Calculated properties

r²SCAN run on AgNCO [R-3], As substitutional on N (AsN), 1/12 substitution (remark: doubtful: the cell isn't fully relaxed) finished: substitution energy E_sub = 1.9 eV
PBEsol+DMFT run on beta-Ti₃Au [Pm-3n] finished: largest lasting magnetic moment of any d shell in the paramagnetic regime = 0.208 μB, maximum equal-time d-shell moment = 1.666 μB
HSE06+D3 run on BiSbS3 [C2/m], sheet, 2 layers finished: electron affinity = 4.6 eV
r²SCAN run on ZrTiN2H2 [P4mm] (remark: doubtful: two programs disagree under PBEsol) finished: optical constant n at 589 nm = 3.523
MS-B86bl run on Zr₂NbIn, (110) surface slab, ca. 12 Å thick, outermost indium exchanged for lead finished: density of electronic states g(E) within roughly 0.2 eV on either side of the Fermi level = 1.149 states/eV per atom
GGA-PBEsol run on UNi4Al [F-43m], In substituting for Al, 1 in 4 finished: density of electronic states g(E) within roughly 0.4 eV on either side of the Fermi level = 1.703 states/eV per atom
HISS run on Ti₆Ge₂Si [P31m], Sb substitutional on Si (SbSi), 1/6 substitution finished: density of electronic states g(E) within roughly 0.4 eV on either side of the Fermi level = 0.432 states/eV per atom
HSE run on CsRbY2Se4 [P-6m2] finished: calculated bandgap = 2.8 eV
PET-MAD-S 1.6 (machine-learned potential) run on Ba₄Sn₂SiGe₉ [Cm] finished: formation enthalpy = -0.3 eV atom⁻¹
r²SCAN run on AgCu₂Zn₃ [P4/mmm] finished: volume = 13 Å³/atom
HISS run on Ta₂Sn₃Se₁₀ [P-1], neutral Ta vacancy (VTa), 30-site supercell finished: density of electronic states g(E) within roughly 0.4 eV on either side of the Fermi level = 0.196 states/eV per atom
HSE run on CuInSn2 [P4/mmm], neutral Cu vacancy, 32-atom cell finished: density of electronic states g(E) within roughly 0.4 eV on either side of the Fermi level = 0.350 states/eV per atom
PET-MAD-S 1.6 (machine-learned potential) run on Mg₂Pt₃Pd₈ [P-1] finished: G_VRH = 48.02 GPa, Young's modulus E in the Hill approximation = 130.8 GPa, polycrystalline Poisson's ratio ν (Hill average) = 0.362, longitudinal wave velocity of the polycrystalline aggregate = 4.206 km/s, polycrystalline transverse sound velocity = 1.957 km/s, ΘD (elastic) = 265.3 K
LDA run on HfS₂Cl₂ [C2/m] finished: mh* (harmonic average over directions) = 2.071 m_e
r2SCAN+SOC run on Sr2CaIr [Pnma], neutral Xe interstitial, 32-atom cell, from the pure elements (remark: doubtful: it includes the strain energy of another functional's geometry) finished: E_form = 3.3 eV
HSE run on Zr₃FeN(110) surface [Cmcm], 12.5 Å thick film finished: calculated bandgap = 0.0 eV